Calculated properties

dehydrated amorphous SiO₂ with strained, exposed Si sites and 1.4 free OH/nm², surface O atom (bonded to Si, and to Al of the adsorbate; 0.5 Å below the adsorbate-free surface's top heavy atom) beside the adsorbed product of the step O-H* + AlMe3 → O-AlMe2* + CH4, surface coverage 0.69 nm⁻² by r2SCAN on r2SCAN+rVV10 geometries (remark: one small patch, and a learned potential made the glass; the surface is metastable, as it has a lower form; the product may have lower forms) => ground-state q_Bader(O) -1.62 e, final-state partial charge on O from Bader analysis, including the charge of the core hole -0.89 e
a-InGaZnO (In:Ga:Zn = 10:1:1), O atom (bonded to 2 In, 1 Ga and 1 Zn; 2.92 Å from the defect) at an O vacancy with one H 2.7 Å away (charge -1; as H on metal; the missing O was bonded to 3 In; the metals nearest to the vacant site are Ga at 1.6 Å, In at 2.1 Å, In at 2.1 Å, In at 2.2 Å and In at 3.9 Å) by r2SCAN (remark: such values missed their lab check; a learned potential made the glass; it may ionize in a larger cell; metals trap two of the electrons, and in HSE06 such forms are almost never as stable as charge +1) => electric quadrupole coupling constant C_Q of the O-17 nucleus 2.50 MHz, electric-field-gradient (EFG) asymmetry η 0.34
V_O defect in amorphous In-Si oxide, In/Si = 5/1, 23 sampled electron trap sites, E_F at the CBM by HSE06 (remark: a learned potential made the glass; not checked against measurements) => percentage of sites whose stable charge state is +2 87 %, percentage of sites whose stable charge state is 0 13 %
a-InGaZnO (In:Ga:Zn = 2:3:1), Ga atom (neighbours O at 1.89, 1.92, 1.96 and 2.01 Å; H at 1.67 Å; nearest metal In at 3.13 Å; 1.67 Å from the defect) at interstitial H (charge -1; as H on metal; nearest metals Ga at 1.7 Å, In at 1.9 Å, Ga at 2.8 Å, Ga at 3.0 Å and Ga at 3.0 Å) by r2SCAN ΔSCF (remark: not checked against measurements; a learned potential made the glass; usually not the lowest form at this charge; without the cell's charged background, about 0.2 eV higher per unit of positive charge) => Ga 2p XPS binding energy shift vs. the mean over Ga atoms in the defect-free film 0.06 eV
the reaction CH3NCH2* → CH3N* + CH2* on Co/Si-terminated CoSi2(110) by harmonic transition-state theory on rev-vdW-DF2 (remark: this method missed its lab check on barriers) => log10(k_f/s⁻¹) at 200 °C 4.8, log10(k_f/s⁻¹) at 300 °C 6.2, log10(k_f/s⁻¹) at 400 °C 7.3, log10(k_rev/s⁻¹) at 300 °C, per site at unit coverages -1.3, log10 of the reactive sticking coefficient at 300 °C 0.0
amorphous Nb2O5, one triplet O2 molecule, at one cell's bottleneck, in a ring of 8 Nb and 8 O atoms, centred 1.94 Å from the nearest atom of the undisturbed glass, closest contact O to O 2.37 Å by rev-vdW-DF2 on r2SCAN+rVV10 geometries (remark: not checked against measurements; a learned potential made the glass; bonds of the glass change; the search can miss sites where the gas takes an electron or reacts; a lower path may be missing) => permeation activation energy E_P (maximum along the most favorable pathway through the glass, measured from the free gas) 1.99 eV
reaction Cu(iPr-amd)* → Cu(CH3CH(CH2)NC(CH3)NCH(CH3)CH3)* + H* on Al-terminated θ-CuAl2(001) precovered with 16.4 H per nm², 1.83 nm² cell, iPr-amd: N,N'-diisopropylacetamidinate by RPBE//rev-vdW-DF2 (remark: the surface itself rearranges; the layer rearranges into a higher form than its reference, and a lower one may exist; may include a further rebuilding of the surface; any barrier to entering the layer is left out) => saddle-point energy with respect to the gaseous reactant -0.15 eV
pristine Ru(0001), band of the antisymmetric Ru-C stretch of CH bonded to two C and Ru (mixed with the skeletal bend at CH bonded to two C and Ru; 2 modes per cell) at the reacting site after the step RuCp2 → C10H9Ru* + H* (RuCp2 dissociates at a C-H bond of a ring), 1.0 nm² supercell by PBEsol (remark: not checked against measurements; the product may have lower forms) => out-of-plane IR intensity per cell 9.3 km/mol
the gas-phase abstraction SiH2I2 + NH2 → SiHI2 + NH3 by ωB97X-D3(BJ) => reaction entropy ΔS_r (298 K, 1 bar) 7.0 J/(mol K), ΔZPVE from reactants to products 15.8 kJ mol⁻¹
ZnInGaO₄ (space group No. 160), La atom occupying an In lattice site, ordered cell, neutral defect density 1e20 cm⁻³ by r2SCAN + T-matrix and Boltzmann transport (remark: this method missed its lab check; the real, disordered material conducts heat much less well) => c-axis lattice thermal conductivity κ_L at 300 K 15.8 W/(m K)
monoclinic ZrO₂ (space group No. 14), Cr atom occupying a Zr lattice site, charge 0, spin 1, about C1 symmetry, nucleus: Zr with 7 O at 2.04 to 2.28 Å, 3.1 Å from the atom with the most spin by HSE06 (remark: hardly checked against measurements for such a metal; the isotropic part is numerically unsure by about 3 MHz; the isotropic part lacks core polarization) => isotropic component of the ⁹¹Zr hyperfine tensor -9.70 MHz
amorphous indium gallium oxide with an atomic In:Ga ratio of 3:1, In atom (neighbours O at 2.05, 2.11, 2.11, 2.12 and 2.47 Å; nearest metal Ga at 3.35 Å; 2.91 Å from the defect) at interstitial H (charge +1; as a hydroxyl; nearest metals Ga at 2.4 Å, In at 2.6 Å, In at 2.7 Å, In at 2.9 Å and In at 3.1 Å) by HSE06 ΔSCF on r2SCAN geometries (remark: not checked against measurements; a learned potential made the glass; without the cell's charged background, about 0.2 eV higher per unit of positive charge) => In 3d XPS binding energy shift vs. the mean over In atoms in the defect-free film 0.19 eV
AP-stacked bilayer of GaSe-structured AlTe with the AbbA CbbC stacking sequence, stacking listed bottom to top, anions in uppercase by rev-vdW-DF2 (remark: not checked against measurements) => rigid-layer shear (C) mode frequency 14.0 cm-1, interlayer breathing mode of rigid layers 23.5 cm-1
gaseous ReO(NH2), name: amidooxorhenium by G0W0@ωB97X-D3(BJ)//ωB97X-D3(BJ) (remark: not checked against measurements) => E_B of occupied level 1 (numbered from the HOMO, degenerate levels grouped) 7.5 eV, E_B of occupied level 2 (numbered from the HOMO, degenerate levels grouped) 8.6 eV, E_B of occupied level 3 (numbered from the HOMO, degenerate levels grouped) 8.9 eV, E_B of occupied level 4 (numbered from the HOMO, degenerate levels grouped) 9.2 eV, E_B of occupied level 5 (numbered from the HOMO, degenerate levels grouped) 11.2 eV, E_B of occupied level 6 (numbered from the HOMO, degenerate levels grouped) 11.7 eV
homogeneous gas-phase protolytic reaction between RuF₅ and HCOOH producing Ru(HCOO)F₄ and HF by transition-state theory with Eckart tunneling on CCSD(T)//ωB97X-D3(BJ) (remark: the same calculation in ωB97M-V missed its lab check on rates; overstated, as the saddle lies below the reactants; its basis overbinds saddles with such heavy atoms, so the barrier is probably too low) => log₁₀[k_∞(100 °C)/(cm³ molec⁻¹ s⁻¹)] -9.4, log₁₀[k_∞(200 °C)/(cm³ molec⁻¹ s⁻¹)] -9.4, log₁₀[k_∞(300 °C)/(cm³ molec⁻¹ s⁻¹)] -9.6, log₁₀[k_∞(400 °C)/(cm³ molec⁻¹ s⁻¹)] -10.0
pristine (001) facet of m-HfO₂, surface Hf atom (bonded to 6 O and H; 1.0 Å below the adsorbate-free surface's top heavy atom) beside reacted SiHMe3 (split into C3H9Si (on Hf and O) and H (on Hf)), surface coverage 0.95 nm⁻² by r2SCAN+rVV10 (remark: the surface is metastable, as it has a lower form; other products may be lower) => smallest bonded Hf–O distance 2.01 Å, Hf-O bond length (max) 2.65 Å, bond distance R(Hf–H) 2.11 Å
m-ZrO₂(1̄11), clean surface, reaction Zr(CH3COO)4* + 4 H* (on O) → Zr vacancy holding 4 H + Zr(CH3COO)4(g) at a top Zr atom (originally bonded to 6 O), surface unit cell of 1.33 nm² by rev-vdW-DF2//r2SCAN+rVV10 (remark: not checked against measurements; a state may be metastable) => E_des of the etch product 4.38 eV
amorphous gallium zinc oxide with an atomic Ga:Zn ratio of 5:1, O atom (bonded to 3 Ga at 1.82 to 1.95 Å), defect-free, melt-quenched sample 5 by LAK on r2SCAN geometries (remark: such values missed their lab check; a learned potential made the glass) => electric quadrupole coupling constant C_Q of the O-17 nucleus 5.83 MHz
gas-phase dissociative ionization e⁻ + Ti(MeCp)H3 → TiH3 + MeCp⁺ + 2 e⁻ by PBE0-D3(BJ)//ωB97X-D3(BJ) (remark: not checked against measurements; a ground state's spin is unsure) => thermochemical reaction threshold ΔE(0 K) 11.76 eV
O-deficient orthorhombic Pca2_1 Hf₀.₅Zr₀.₅O₂ with uncompensated vacancies on 3.12% of the O sites, (111) film, 0% biaxial strain, Hf₁₆Zr₁₆O₆₂ SQS cell, homogeneous polarization switching via Pbcm with O crossing the cation planes by HSE06 on r2SCAN+rVV10 geometries => calculated band gap E_g (at the transition state) 2.68 eV
a-InGaZnO (In:Ga:Zn = 1:4:1), O atom (bonded to 2 In and 1 Ga; to 2 In, 1 Ga and 1 Zn without the defect; 3.07 Å from the defect) at an O vacancy (charge +2; the missing O was bonded to 2 Ga and 1 Zn; nearest metals Zn at 2.0 Å, Ga at 2.4 Å, Ga at 3.0 Å, Zn at 3.5 Å and In at 3.6 Å) by r2SCAN (remark: such values missed their lab check; a learned potential made the glass) => electric quadrupole coupling constant C_Q of the O-17 nucleus 4.12 MHz, electric-field-gradient (EFG) asymmetry η 0.11
reaction SiH2I2* → SiHI2* + H* on Si-terminated IrSi(011) (axes b < a < c) precovered with 4.4 PF3 per nm², 1.57 nm² surface supercell by r2SCAN+rVV10//rev-vdW-DF2 (remark: the same calculation in rev-vdW-DF2 missed its lab check on clean surfaces' barriers; the barrier may be too low, as DFT didn't follow the whole path; it binds differently on the clean surface) => change in transition-state energy from the clean surface, with both energies relative to the gas 1.80 eV
Ta2C (space group P-3m1), Zr migration by the vacancy mechanism, on Ta's site, paired with a vacancy of Ta, rich limits set by the pure elements or spontaneous vacancies, ignoring other compounds by PBEsol on r2SCAN geometries (remark: the same calculation in r2SCAN missed its lab check; diffusion in real samples may be far faster) => diffusion activation energy at the equilibrium vacancy concentration under Ta-rich conditions 8.82 eV, diffusion activation energy at the equilibrium vacancy concentration under C-rich conditions 7.82 eV
amorphous indium zinc oxide with an atomic In:Zn ratio of 5:1, Zn atom (bonded to 4 O at 1.89 to 2.15 Å), defect-free, melt-quenched sample 5 by LAK on r2SCAN geometries (remark: such values missed their lab check; a learned potential made the glass) => ⁶⁷Zn quadrupolar coupling constant C_Q 24.0 MHz
hydroxylated α-Al2O3(0001), with 15.3 bridging OH per nm², band of the O-H stretch of OH bonded to two Al (mixed with the O-H stretch of weakly hydrogen-bonded OH bonded to two Al; one mode per cell) at the reacting site before the step O-H* + (O)2MoF4* → (O)3MoF3* + HF (earlier: MoF6 binds at O-H and loses F as HF, then the grafted group loses F as HF to another O-H), 1.4 nm² cell by rev-vdW-DF2 => mean bond distance of the stretching bonds 0.973 Å
gas-phase dissociation Y(NMe2)3 → Y(NMe2)2 + NMe2 by B2GP-PLYP-D3(BJ)//ωB97X-D3(BJ) (remark: not checked against measurements) => D_0 3.54 eV
Si₃Ge in the P-4m2 structure with 3.12% substitution of Ge by Tl (3.8×10²⁰ cm⁻³), ordered alloy phase, periodic dopants in the neutral charge state, undoped r2SCAN lattice vectors, spin-orbit effects omitted by HSE06 on r2SCAN geometries (remark: not checked against measurements; the mass is rough, as the band is strongly mixed) => band velocity at the Fermi surface normalized to the undoped band's (corrected for the dopant array's band folding) 0.92
HF₂⁻ attack on a Hf(OH)₃-OHf(OH)₃ cluster representing HfO₂ with Hf–O bond rupture in aqueous medium, 6 additional explicit waters, etchant concentration 1 mol/L, via initial coordination of the entering group to the metal by r2SCAN-D4/SMD//B3LYP-D4 (remark: this method missed its lab check; the metal has fewer neighbors than in many solids, so may react far more easily than its film; the metal may hold too few waters; ωB97M-V's barriers on metals are below measured ones; forms with a further bridge, which can be much lower, were left out) => activation free energy at 25 °C (largest rise from the reactants or any earlier minimum) 52.2 kJ mol⁻¹, decadic logarithm of the Eyring–Polanyi rate per bond in s⁻¹ at 25 °C with etchant at 1 mol dm⁻³ 3.6
gaseous [AlMe2(OiPr)]2, name: isopropoxodimethylaluminium dimer by G0W0@ωB97X-D3(BJ)//ωB97X-D3(BJ) (remark: not checked against measurements) => E_B of occupied level 14 (numbered from the HOMO, degenerate levels grouped) 14.5 eV, E_B of occupied level 15 (numbered from the HOMO, degenerate levels grouped) 15.6 eV, E_B of occupied level 16 (numbered from the HOMO, degenerate levels grouped) 16.1 eV, E_B of occupied level 17 (numbered from the HOMO, degenerate levels grouped) 16.8 eV, E_B of occupied level 18 (numbered from the HOMO, degenerate levels grouped) 17.6 eV, E_B of occupied level 19 (numbered from the HOMO, degenerate levels grouped) 19.7 eV
HCOOH* → HCO* + OH* on CO-precovered Mo(321) (9.0 CO/nm²), 1.11 nm² surface supercell by harmonic transition-state theory on RPBE//rev-vdW-DF2 (remark: the layer has a lower arrangement that the search missed; the barrier may be too high, as the path starts above the reactants' lowest state; the layer rearranges into a higher form than its reference, and a lower one may exist; the search may have missed a lower arrangement of the layer; any barrier to entering the layer is left out) => log10 γ (reaction probability per gas-phase collision with the surface, no blocking by the layer, 300 °C) -7.3
CH₂CC(O)O* → CHCC(O)O* + H* on Ir(100) by optB88-vdW//rev-vdW-DF2 (remark: not checked against measurements) => reaction energy E_rxn, non-interacting separate adsorbates -0.11 eV
Nb/Au(111) (single adatom) by transition-state theory on RPBE with r2SCAN+rVV10's prefactor (remark: the same calculation in r2SCAN+rVV10 missed its lab check on barriers; the adatom is metastable, as it's lower once it enters or rearranges the surface; only a scale, as the barrier is under 3 kT) => hopping rate per path in the easiest direction at 25 °C 1.4e+12 s⁻¹, hopping rate per path in the easiest direction at 100 °C 1.6e+12 s⁻¹, hopping rate per path in the easiest direction at 250 °C 2e+12 s⁻¹, hopping rate per path in the easiest direction at 400 °C 2.3e+12 s⁻¹